Compound	Symmetry	Functional	Result
tetragonal HgSn₂Se₃	I4/mmm	TASK	reflectance R at λ = 589 nm 49.45 %; n at 589 nm 4.243; optical constant k at λ = 589 nm 2.466; n at 193 nm 1.091; optical constant k at λ = 193 nm 1.674
cubic HfPdCdAl	F-43m	hybrid DFT (HSE06)	near-Fermi-level density of states (DOS, window half-width ≈ 0.2 eV) 0.303 states/eV per atom; average band velocity magnitude at EF 7.888 10⁵ m/s; isotropic shear modulus μ (Hill approximation) 22.61 GPa; modulus of elasticity (Hill average) 64.11 GPa; elastic modulus C11 138.9 GPa; elastic modulus C12 124.9 GPa